According to DFT-r2SCAN, tetragonal SnIn2S (I-42d, #122) (ε_biax = -1.5% in the (001) plane) has a perpendicular strain ε⊥ along the (001) normal of 1.619 %.